Computed values

compound; space group; case; functional; average isomer shift relative to Ir metal [mm/s]
V3Ir4Al8; Pm-3m; 193Ir Mössbauer spectrum; r2SCAN; 0.52